Calculations on magnesium aluminum gallium sulfide (Mg2AlGaS5) (space group #12) with r²SCAN+D3(BJ) (remark: doubtful) yield an electron effective mass of 0.35 m_e. With PBEsol, we obtain for hafnium titanium nitride (Hf2TiN3) (space group #11) a DOS within ~0.4 eV of E_F of 0.354 states/eV per atom. With MEAM (force field), we obtain for the (11-20) surface of FeCo3Ni3 (space group R3m) (6.1 Å film) a surface energy per unit area of 2.08 J/m^2. Calculations on the (110) surface of SnTe2 (space group Pa-3) (10.6 Å film) with LDA yield an E_vac − E_VBM of 4.43 eV. Calculations on gallium substituting for platinum (next to 8 Al, 1 Cu, 4 Ni and 1 Pt) in Pt2Ni3CuAl6 intermetallic (space group #8) (1 in 6) with HSE06 yield a DOS within ~0.4 eV of E_F of 0.197 states/eV per atom. With PET-MAD-S 1.6 (machine-learned potential), we obtain for barium calcium zinc arsenide (BaCaZnAs2) (space group #36) (remark: without LO-TO splitting) a highest Γ-point phonon frequency of 257 cm-1. Calculations on Ge substituting for Si in Ti2Si (space group I4/mcm) (1 in 8) with r²SCAN+D3(BJ)-ATM yield a DOS within ~0.4 eV of E_F of 0.547 states/eV per atom. With r2SCAN, we obtain for iron substituting for nickel (site 2 of 3) in Sr2Ni4Ga3Sn intermetallic (space group #21) (1 in 12) an energy of substitution of 1.09 eV. Calculations on the (0001) surface of Ta5W2 (space group R-3m) (19.5 Å film) with HISS yield a DOS within ~0.2 eV of E_F of 0.826 states/eV per atom. With HSE06, we obtain for Nb2WCrC2 (space group P4mm) (remark: doubtful: it includes the strain energy of another functional's geometry) a formation energy from the elements of -0.29 eV/atom. With PBEsol, we obtain for BiCa2SbO7 (space group #74) a volume of 13.5 Å^3/atom. Calculations on nickel substituting for tin in A15 niobium-three-tin (space group #223) (1 in 8) with SevenNet-0 (machine-learned potential) yield an energy of substitution of 1.07 eV. With PET-MAD-S 1.6 (machine-learned potential), we obtain for a neutral As vacancy (site 3 of 3) in In4Ga2As3Sb3 (space group Pm) (24-atom cell, from the pure elements) a defect formation energy of 2.73 eV. With PET-OMat-S (machine-learned potential), we obtain for Nb6Mo5Pt intermetallic (space group #71) an isotropic shear modulus μ (Hill approximation) of 78.73 GPa, a Hill Young's modulus E_H of 210.3 GPa, a ν_H of 0.336, an isotropic aggregate V_P of 5.620 km/s, a transverse elastic wave velocity in the polycrystal of 2.795 km/s and a Debye temperature Θ_D from the average sound velocity of 363.7 K. With HSE06, we obtain for a (10-10) slab of Fe2PtNi intermetallic (space group #166) (5.3 Å film) a DOS within ~0.2 eV of E_F of 0.341 states/eV per atom, a spin polarization near the Fermi level of -14.39 % and a maximum atom-resolved spin moment of 3.345 Bohr magnetons. Calculations on Pd3Ni3Sn2 intermetallic (space group #47) with PBEsol yield a DOS within ~0.4 eV of E_F of 0.720 states/eV per atom.